DFT results

We ran HSE06 on Fe on Si's site in α-quartz SiO2 (P3221) (charge -2, spin 2, about C2 symmetry, nucleus: Fe with 4 O at 1.95 Å, part of the defect and with the most spin) (remark: transition-metal guests' couplings missed their lab check; the orbital term is left out, and may be large) and found that its ⁵⁷Fe principal HFCC (least of the three by magnitude) is -7.75 MHz, its ⁵⁷Fe hyperfine principal value of intermediate magnitude is -24.7 MHz, its largest-magnitude principal value of the ⁵⁷Fe hyperfine tensor is -26.7 MHz and its core polarisation contribution to the ⁵⁷Fe Fermi contact coupling is -30.7 MHz.
We ran HSE06 on the complex formed by a hydrogen interstitial and iron incorporated on the gallium sublattice in β-Ga2O3 (C2/m) (charge +1, spin 5/2, on the Ga site with 6 O at a mean 2.00 Å, about Cs symmetry, nucleus: Fe with 6 O at 1.92 to 2.16 Å, part of the defect and with the most spin) (remark: transition-metal guests' couplings missed their lab check; the orbital term is left out, and may be large) and found that its ⁵⁷Fe principal HFCC (least of the three by magnitude) is -19.9 MHz, its ⁵⁷Fe hyperfine principal value of intermediate magnitude is -20.0 MHz, its largest-magnitude principal value of the ⁵⁷Fe hyperfine tensor is -20.4 MHz and its core polarisation contribution to the ⁵⁷Fe Fermi contact coupling is -29.8 MHz.